DFT results

intermetallic YMg2Sn2 (No. 63) by DFT (r2SCAN) -> volume 24.5 Å³/atom